Formula; Space group; System; Theory; Remark; Result
ZrSn3Te8; R-3m, #166; -; rVV10; -; formation enthalpy -0.24 eV atom⁻¹
Sc3FeO; Pm-3m, #221; -1.5% biaxial strain parallel to (111), zero out-of-plane strain; r2SCAN meta-GGA; -; "average nearest-neighbor distance 2.330 angstrom; min. O–1NN distance 2.154 angstrom; longest O–neighbour distance in the first coordination sphere 2.154 angstrom"
MgBe2S3; Cc, #9; -; HSE06 hybrid DFT; -; calculated Eg (direct) 4.404 eV
Li2PtSn; F-43m; -; r2SCAN meta-GGA; -; "frequency of the lowest Γ-point optical mode (negative values denote imaginary frequencies) 132.9 cm-1; e-ph coupling constant 0.432; electron MFP at 300 K 10.78 nm"
ordered In0.25Ga0.75P0.25Sb0.5As0.25; Pmm2, #25; -; HSE06 hybrid DFT; -; "lattice parameter along the a axis 4.225 angstrom; length of lattice vector b 8.405 angstrom; lattice parameter c 5.974 angstrom; mass density 5.271 g cm⁻³; average nearest-neighbor distance 2.514 angstrom; min. P–1NN distance 2.427 angstrom"
ordered Ba2Sn0.5Si0.5Te4; Pm, #6; -; MACE-MPA-0 (machine-learned potential); -; formation enthalpy -1.09 eV atom⁻¹
TiHg; P4/nmm; -; r2SCAN meta-GGA; -; frequency of the lowest Γ-point optical mode (negative values denote imaginary frequencies) 33.70 cm-1
Ga5NP4; Imm2; -; DFT-LDA; doubtful: the gap is so narrow that the bands may be inverted; effective mass of electrons 0.08 m0
Y2LuGaN; P4/mmm, #123; -; PET-MAD-S 1.6 (machine-learned potential); -; bulk modulus K 83 GPa
MgZn5S2Se2Te2; C2, #5; -; optB88-vdW; doubtful: it includes the strain energy of another functional's geometry; formation enthalpy -0.78 eV atom⁻¹
Ti2CdCl4; C2/m, #12; pressurized to 2 GPa; HSE06 hybrid DFT; -; calculated energy gap 0.00 eV
ordered CuGaSe0.5S0.5Te; C2, #5; -; vdW-DF3-opt1; -; calculated Eg (direct) 0.147 eV
LaPtGe3; I4mm, #107; -; r2SCAN meta-GGA; -; "lattice parameter along the a axis 4.538 angstrom; lattice parameter c 9.858 angstrom; mass density 9.027 g cm⁻³; average nearest-neighbor distance 2.641 angstrom"
TiAgAl3; P3m1, #156; -; PET-MAD-S 1.6 (machine-learned potential); -; frequency of the lowest Γ-point optical mode (negative values denote imaginary frequencies) 136.6 cm-1
Na2MgZnSTe2; Cm, #8; -; DFT (PBEsol); without LO-TO splitting; highest-frequency Γ mode without LO–TO splitting 374 cm-1
Rb2In2As2O; C2/m; -; DFT (PBEsol); -; "GH 17.56 GPa; E_VRH 43.51 GPa; polycrystalline Poisson's ratio ν (Hill average) 0.239; longitudinal wave velocity of the polycrystalline aggregate 3.210 km s⁻¹; transverse wave speed cT in a polycrystalline solid 1.881 km s⁻¹; elastic-constant Debye temperature TD 206.8 K"